According to MACE-MPA-0 (machine-learned potential), rhombohedral AgZn (No. 166) has an energy relative to the CsCl type structure of 8.50 meV/atom. At the DFT-LDA level, cubic TlI (No. 225) shows an energy relative to the CsCl type structure of -5.20 meV/atom. At the r²SCAN level, NbRu (Cmmm) (remark: doubtful: it includes the strain energy of another functional's geometry) shows an energy relative to the CsCl type structure of 104.3 meV/atom. At the EAM (force field) level, FeNi (R-3m) shows an energy relative to the CsCl type structure of -4.94 meV/atom. At the r²SCAN level, GaBi (P63/mmc) (remark: doubtful: it includes the strain energy of another functional's geometry) shows an energy relative to the CsCl type structure of -68.70 meV/atom. According to GGA-PBEsol, B2 TiZn (orthorhombic Pmma input geometry) (remark: doubtful: it includes the strain energy of another functional's geometry) has an energy relative to the CsCl type structure of -0.56 meV/atom. At the AM05 level, rhombohedral FePt (No. 166) (remark: doubtful: it includes the strain energy of another functional's geometry) shows an energy relative to the CsCl type structure of -81.77 meV/atom.